First-principles data

When amorphous Co65Nb20Si15 (at.%) is calculated with r²SCAN (remark: a learned potential made the glass), the density is 8.29 g/cm³.